Computed values

| Compound | Symmetry | Functional | ΔH_f [eV atom⁻¹] |
|---|---|---|---|
| NpAgNaBr₆ | P3̄1c, no. 163 | r2SCAN+rVV10 | -1.38 |